First-principles data

Formula & Case & Functional & Remark & Result \\
\hline
the aqueous cleavage of the Ge-O bond of GeF3-OSi(OH)3 (a cluster model of a silicate of Ge) by HF2⁻ & 3 further explicit waters, etchant at 1 mol/L, associative path & B3LYP-D4/C-PCM & this method missed its lab check & Gibbs free energy rise ΔG (25 °C, between the two barrier-defining points of ωB97M-V) 37.4 kJ mol⁻¹ \\
non-crystalline In-Zn oxide of metal composition In:Zn = 1:2 & Zn atom (bonded to 3 O and 1 H; to 4 O without the defect; 1.67 Å from the defect) at an O vacancy holding one H (charge -1; as H on metal; the missing O was bonded to 4 Zn; nearest metals Zn at 1.7 Å, Zn at 1.8 Å, Zn at 2.3 Å, Zn at 3.2 Å and Zn at 3.4 Å) & HSE06 on r2SCAN geometries & such values missed their lab check; a learned potential made the glass; it may ionize in a larger cell; metals trap two of the electrons, and in HSE06 such forms are almost never as stable as charge +1; includes a lasting rearrangement of the glass; the sign means little, as η is near 1 & C_Q (e²qQ/h) of ⁶⁷Zn -12.5 MHz \\